First-principles data

SevenNet-l3i5 (machine-learned potential) run on LaYAl2O6 [Fm-3m, #225] finished: formation energy from the elements = -3.2 eV atom⁻¹
SevenNet-l3i5 (machine-learned potential) run on Ag2Cu3 [R-3m, #166] finished: formation energy from the elements = 0.1 eV atom⁻¹
r2SCAN+rVV10 run on WTi2VO8 [Cmm2, #35] (remark: doubtful: it includes the strain energy of another functional's geometry) finished: formation energy from the elements = -2.9 eV atom⁻¹
r2SCAN run on ordered GeHf0.5Ti0.5O3 [Pmm2, #25] (remark: doubtful: it includes the strain energy of another functional's geometry) finished: formation energy from the elements = -2.4 eV atom⁻¹
SevenNet-l3i5 (machine-learned potential) run on Mg4N [Pm-3m] finished: formation energy from the elements = -0.1 eV atom⁻¹
rev-vdW-DF2 run on Mo2Zr2TiN5 [R-3m] (remark: doubtful: it includes the strain energy of another functional's geometry) finished: formation energy from the elements = -1.3 eV atom⁻¹
LDA run on ZnO [F-43m] finished: formation energy from the elements = -1.7 eV atom⁻¹ [experiment: ZnO (zincite, P63mc): formation enthalpy -348.3 kJ/mol, or -1.805 eV/atom (298 K)]
PBE run on Sr3HfZr2O9 [P4/mmm] finished: formation energy from the elements = -3.3 eV atom⁻¹
PBE run on Nb2O5 [Pbam] finished: formation energy from the elements = -2.7 eV atom⁻¹ [experiment: Nb2O5 (phase not stated): formation enthalpy -463.2 kcal/mol (298 K)]
PET-OMAD-S (machine-learned potential) run on Cd5Pb3Te8 [Cm] finished: formation energy from the elements = -0.3 eV atom⁻¹
r2SCAN run on NbGeO4 [Cmmm, #65] finished: formation energy from the elements = -2.3 eV atom⁻¹
PBEsol run on NaCaBO3 [C2/c, #15] finished: formation energy from the elements = -2.6 eV atom⁻¹
r2SCAN run on HfSi3C4 [P3m1] finished: formation energy from the elements = -0.3 eV atom⁻¹
PBEsol run on InGa4YN6 [P3m1, #156] finished: formation energy from the elements = -0.6 eV atom⁻¹
SevenNet-l3i5 (machine-learned potential) run on Li3Ag [P63/mmc, #194] finished: formation energy from the elements = -0.2 eV atom⁻¹
PBE+U run on K3V8O17 [Cm, #8] finished: formation energy from the elements = -2.5 eV atom⁻¹
LDA run on In3B5N8 [P3m1] (remark: doubtful: it includes the strain energy of another functional's geometry) finished: formation energy from the elements = -0.1 eV atom⁻¹
PBE+U run on SrPbV2O6 [Amm2, #38] finished: formation energy from the elements = -2.5 eV atom⁻¹
rev-vdW-DF2 run on InB4As5 [R3m, #160] finished: formation energy from the elements = 0.1 eV atom⁻¹
PBE run on ScYAl2O6 [R3] (remark: doubtful: it includes the strain energy of another functional's geometry) finished: formation energy from the elements = -3.2 eV atom⁻¹
r2SCAN run on Sr3HfVO7 [I4mm] (remark: doubtful: it includes the strain energy of another functional's geometry) finished: formation energy from the elements = -3.3 eV atom⁻¹
LDA run on Pd2NiPtGe4 [Pm, #6] finished: formation energy from the elements = -0.4 eV atom⁻¹
r2SCAN run on La2Pd3IrGe4 [P4mm, #99] (remark: doubtful: it includes the strain energy of another functional's geometry) finished: formation energy from the elements = -0.9 eV atom⁻¹
PBE+D3(BJ) run on WSTe [R3m, #160], R3m configuration, 55% heteroatomic pairs finished: formation energy from the elements = -0.5 eV atom⁻¹
PBE run on Sn3S5Se [P3m1, #156] (remark: doubtful: it includes the strain energy of another functional's geometry) finished: formation energy from the elements = -0.3 eV atom⁻¹
rev-vdW-DF2 run on ZrAlInC [P-6m2, #187] (remark: doubtful: it includes the strain energy of another functional's geometry) finished: formation energy from the elements = -0.3 eV atom⁻¹
MACE-MPA-0 (machine-learned potential) run on FeNi2B3 [C2/m] finished: formation energy from the elements = -0.3 eV atom⁻¹
LDA run on Pb2TaSnO6 [P4/mmm] (remark: doubtful: it includes the strain energy of another functional's geometry) finished: formation energy from the elements = -2.1 eV atom⁻¹
PBE run on CrTiCN [Pmmm] finished: formation energy from the elements = -0.7 eV atom⁻¹
PET-OMAD-S (machine-learned potential) run on ZnTiSb2 [R3m, #160] finished: formation energy from the elements = 0.2 eV atom⁻¹
SevenNet-l3i5 (machine-learned potential) run on high quartz (SiO2) finished: formation energy from the elements = -2.8 eV atom⁻¹ [experiment: SiO2 (low quartz (α-quartz), P3121): formation enthalpy -910.9 kJ/mol (298 K)]
optB86b-vdW run on Mn6PbGe [P-6m2, #187] (remark: doubtful: it includes the strain energy of another functional's geometry) finished: formation energy from the elements = 0.2 eV atom⁻¹